DFT results

[DFT (r2SCAN)] K2MnHgCl6 (space group P-1), (110) surface, 14.4 Å film (remark: not the ground state): electron affinity = 4.08 eV
[r²SCAN+rVV10] K5H4F (space group Immm), (1 0 0)-oriented surface, slab thickness = 3.9 Å: electron affinity = 0.57 eV